Computed values

Within PET-OMAD-S (machine-learned potential), Mn (elemental manganese) [R-3m] (+1% biaxial strain in the (0001) plane) is found to have an E_strain of 3.527 meV/atom and a mean biaxial stress (tension positive) of 5.145 GPa. B2AsSb [P-4m2] (-0.75% uniaxial strain along [001]) was studied in PBEsol+D3, where its E_strain equals 0.532 meV/atom and its applied uniaxial stress (σ > 0 for tension) equals -1.444 GPa. CsAcTeSe [R3m] (+1% uniaxial strain along [11-20]) was studied in r2SCAN+D4, where its E_strain equals 0.505 meV/atom and its applied uniaxial stress (σ > 0 for tension) equals 0.383 GPa. Within PBEsol, CdIn2GeSbAs3 [Cm] (+1.5% uniaxial strain along [010], other dimensions held) is found to have an E_strain of 1.771 meV/atom and an applied uniaxial stress (σ > 0 for tension) of 1.332 GPa. Y2Ge2O7 (yttrium digermanate) [C2/m] (+2% biaxial strain in the (001) plane, other dimensions held) was studied in CHGNet 0.3.0+D3(BJ) (machine-learned potential), where its E_strain equals 9.170 meV/atom and its mean biaxial stress (tension positive) equals 4.978 GPa. Pt3Au6ZnHg2 [Cmm2] (-1% biaxial strain in the (100) plane) was studied in r2SCAN (remark: doubtful), where its E_strain equals 1.247 meV/atom. Within rigid-ion Morse (force field), Mg5ZnO6 [P-3m1] (+0.75% biaxial strain in the (0001) plane) is found to have an E_strain of 1.145 meV/atom and a mean biaxial stress (tension positive) of 2.558 GPa. MgCdSSe [P3m1] (+3% biaxial strain in the (0001) plane) was studied in LDA, where its E_strain equals 12.22 meV/atom and its mean biaxial stress (tension positive) equals 2.444 GPa.